DFT results

With PBEsol, we obtain for the neutral Pt vacancy (next to 12 Pt) in MoPt₇ intermetallic (space group #139) (40-atom supercell, Pt-rich conditions) a defect formation energy of 1.26 eV.
Calculations on the (100) surface plane of titanium vanadium arsenide TiVAs (space group #129) (film thickness 8.9 Å) with LDA yield a work function Φ of 4.11 eV.
Calculations on the titanium niobium telluride TiNbTe (space group #129) with r²SCAN+D3(BJ) yield a DOS near EF (about ±0.4 eV) of 0.701 states/eV per atom.
With HSE12, we obtain for the neutral O vacancy (next to 1 Fe) in Sr₄FeSbO₈ (space group #65) (cell size N_atoms = 28) (remark: not the ground state; doubtful) a theoretical largest eigenvalue gap in the neighborhood of the Fermi level of 1.388 eV.